Computed values

reaction WOF4* + H* → WOF3* + HF* on Si-terminated tetragonal WSi2(112)
functional: rev-vdW-DF2
W–F distance in the transition state, breaking bond: 2.16 Å
TS F···H distance (bond formation): 1.23 Å
magnitude of the TS imaginary frequency with the slab atoms held fixed: 901 cm⁻¹
transition-state net Bader charge of the adsorbate: -0.41 e
ΔE_ZPE‡ for the forward reaction: -0.10 eV

zincblende Ge0.5Si0.5, Fe_Ge defect, ordered cell, defect charge -1, 1 unpaired spin
functional: r2SCAN
remark: rough, as its electronic state depends on the k-points
off-centre shift of iron relative to the lattice site: 0.07 Å

non-crystalline In–Ga–Zn oxide with [In]:[Ga]:[Zn] = 5:1:3, Zn atom (bonded to 5 O; to 4 O without the defect; 1.55 Å from the defect) at an O vacancy holding one H (charge +1; as H on metal; the missing O was bonded to 3 In and 1 Zn; nearest metals Zn at 1.6 Å, In at 2.1 Å, In at 2.6 Å, Zn at 3.0 Å and In at 3.0 Å)
functional: r2SCAN
remark: not checked against measurements; a learned potential made the glass; without the cell's charged background, about 0.2 eV higher per unit of positive charge; with the core hole its sign may differ
initial-state ΔBE(Zn 1s) vs. the Zn mean in the defect-free film: -0.32 eV
defect-induced initial-state shift in the Zn 1s binding energy of the same atom: -0.19 eV

an isolated pair of neutral K and Os atoms, lowest electronic state found, relative to the separate atoms
functional: scalar-relativistic PBE0
remark: not checked against measurements
interaction energy ΔE_int at 0.3 Å: 8279.4 eV
interaction energy ΔE_int at 0.35 Å: 5541.4 eV
interaction energy ΔE_int at 0.4 Å: 3818.2 eV
interaction energy ΔE_int at 0.45 Å: 2683.5 eV
interaction energy ΔE_int at 0.5 Å: 1931.8 eV
interaction energy ΔE_int at 0.6 Å: 1071.6 eV

Al + Fe system (two neutral atoms in free space), collision: head-on, energy: CM frame, electronic state: lowest found
functional: scalar-relativistic MP2
remark: not checked against measurements
r_min at 100 eV: 0.881 Å
r_min at 300 eV: 0.657 Å
r_min at 1000 eV: 0.4381 Å
r_min at 3000 eV: 0.2897 Å

the gas-phase dissociative electron attachment e⁻ + RuCl4 → RuCl3 + Cl⁻
functional: ωB97M-V//ωB97X-D3(BJ)
remark: not checked against measurements; a ground state's spin is unsure
thermochemical onset at 0 K: -1.19 eV

the gas-phase dissociative ionization e⁻ + Mo(CO)4(NH3) → Mo(CO)3(NH3)⁺ + CO + 2 e⁻
functional: PBE0-D3(BJ)//ωB97X-D3(BJ)
remark: not checked against measurements
thermochemical onset at 0 K: 8.90 eV

InGaZnO4 quenched into the amorphous state at 3 K ps⁻¹, In atom (neighbours O at 2.05, 2.09, 2.18, 2.21 and 2.30 Å; nearest metal In at 3.32 Å; 5.6 Å from the defect) at an O vacancy (charge +1; the missing O was bonded to 2 In and 1 Zn; nearest metals In at 2.0 Å, In at 2.1 Å, Zn at 2.1 Å, Ga at 2.9 Å and Zn at 3.4 Å)
functional: LAK on r2SCAN geometries
remark: a learned potential made the glass; this form is never the stable one in HSE06
l = 0 component of the spin population in the atom's PAW augmentation sphere: 0.004 electrons
n_p↑ − n_p↓ within the atomic PAW sphere: 0.003 electrons
d component of the site-projected spin magnetisation (PAW sphere): 0.001 electrons

dissociation of adsorbed SiHCl3 into SiHCl2* and Cl* on Si-terminated TaSi2(10-12)
functional: rev-vdW-DF2
remark: this method missed its lab check; a lower path, on which other bonds change too, may exist
E_a from the adsorbed reactant: 0.46 eV
E_TS relative to the gas-phase reactant: 0.06 eV

the aqueous cleavage of the Si-O bond of Si(OSiH3)2F-OSiH3 (a cluster model of SiO2) by HO2⁻ (keeping its O-O bond), 3 further explicit waters, etchant at 1 mol/L, associative path
functional: r2SCAN-D4/SMD//B3LYP-D4
remark: this method missed its lab check; the change with temperature is unreliable
log10 of the reaction rate per bond in 1/s from the Eyring equation at 80 °C with 1 M etchant: 3.4

reaction Ni(iPr-amd)* → Ni* + iPr-amd* on Si-terminated NiSi2(111), iPr-amd: N,N'-diisopropylacetamidinate
functional: optB88-vdW//rev-vdW-DF2
remark: this method puts whole depositions too far uphill
reaction energy with each species adsorbed separately: 0.50 eV

unsupported 8-cation-layer HfO2 (100) slab cleaved from the tetragonal P42/nmc phase, indexed with a = 3.6 Å, b = 3.6 Å, c = 5.2 Å, coverage of 4 H2O per 37 Å² on each surface
functional: r2SCAN+rVV10
remark: not checked against measurements; it may have no barrier to the lower form; some molecules are loosely bound and turn easily; sensitive to the arrangement of H; only metastable
mean bond distance from O to its 3 nearest-neighbor cations at the surface where the vacuum level is higher: 2.08 Å
average net Bader charge of O with 3 cation neighbors at the face with the higher E_vac: -1.31 e
mean d(cation–OH) for OH bonded to 1 cation on the face with higher E_vac: 2.04 Å
average Bader charge of OH bonded to 1 cation on the surface with the higher vacuum level: -0.68 e
average bond length of OH bonded to 3 cations on the surface with the higher vacuum level: 2.29 Å
average net Bader charge of OH with 3 cation neighbors at the higher-vacuum-level surface: -0.70 e